DFT results

Within r2SCAN+rVV10, hexagonal ZrNi3(10-11) on a hexagonal Pt2Ge(10-10) substrate is found to have an ideal work of separation (W_sep) of 4.10 J/m², a shortest interatomic distance across the interface of 2.29 angstrom and a contact potential difference V_CPD of -0.658 eV.
P-4m2 AlInAs2(112) [zincblende (110)] on Ia-3 Sc2O3(110) was studied in r2SCAN+rVV10 with HSE06 band edges, where its ΔE_v (film relative to the substrate) equals 3.11 eV and its ΔE_c (film relative to the substrate) equals -1.18 eV.